Task: estimate the rev-vdW-DF2 result for MoHCl3 adsorbed on Mo(110) (remark: some starts fell apart, so it may be short-lived).
Answer: shortest Mo(adsorbate)–Mo(surface) bond length 2.39 Å, d_min(Cl–Mo), adsorbate Cl to surface Mo 2.50 Å, d_min(H–Mo), adsorbate H to surface Mo 1.89 Å, longest Mo–Cl bond in the adsorbed species 2.80 Å and length of the Mo–H bond in the adsorbed state 1.86 Å

Q: What does rev-vdW-DF2 give for Mo(NH3)F5 bound to the (001) face of β-Mo2N terminated by both molybdenum and nitrogen?
A: The shortest Mo(adsorbate)–Mo(surface) bond length is 2.80 Å, the d_min(F–Mo), adsorbate F to surface Mo is 2.09 Å, the longest Mo–F bond in the adsorbed species is 2.08 Å and the length of the Mo–N bond in the adsorbed state is 2.26 Å.

Task: estimate the rev-vdW-DF2 result for MoBr adsorbed on Si-terminated Mo3Si(110).
Answer: shortest Mo(adsorbate)–Mo(surface) bond length 2.44 Å, d_min(Mo–Si), adsorbate Mo to surface Si 2.54 Å and length of the Mo–Br bond in the adsorbed state 2.43 Å